First-principles data

Within RPBE at r2SCAN's lattice, a pair made of substitutional N and substitutional Al (N$_\text{Si}$–Al$_\text{Si}$) in diamond cubic Si (Fd$\bar{3}$m, #227) (charge -1, Cs symmetry, local vibrational mode: the 2nd highest of 2) is found to have an ω$_{harm}$ (64-site cell, 1 k-point) of 603 1/cm.
Within rev-vdW-DF2, the band of the Si-O stretch of OH bonded to Si (the lower in wavenumber of 2 such; 3 modes per cell) at the reacting site after the step Ge-O-H* + HfCl4 → Ge-O-HfCl3* + HCl (earlier: GeCl4 binds at O-H and loses Cl as HCl, then H2O replaces the grafted group's Cl with OH, releasing HCl (three times)) on α-cristobalite SiO$_{2}$(101) surface with 4.9 single silanol groups per nm² (1.6 nm² cell) (remark: such values missed their lab check in r2SCAN+rVV10; the product may have lower forms) is found to have a harmonic band position averaged over modes with intensities as weights of 887 1/cm.